[r²SCAN] AuTlSe [C2/m, #12], Bi dopant on a Se site, 1 in every 12 substituted: DOS within ~0.4 eV of EF = 0.109 states/eV per atom
[PBEsol] Sc15NaC12 [R3, #146]: length of lattice vector a = 10.09 Å, cell length c = 12.36 Å
[BEEF-vdW] CrMo2HfN4 [Pm, #6], neutral Cr-on-Hf antisite (site 2 of 2), 32-atom simulation cell: DOS within ~0.4 eV of EF = 0.364 states/eV per atom, spin polarisation in the vicinity of the Fermi level = -2.73 %, total magnetic moment per cell = 0.390 μ_B, largest on-site spin moment = 2.357 μ_B
[PBEsol] NiCs2H4 [I4/mmm, #139]: lowest zone-center optical phonon frequency (negative if imaginary) = 35.47 cm-1, average high-frequency dielectric constant = 3.209, n∞ (orientational average) = 1.792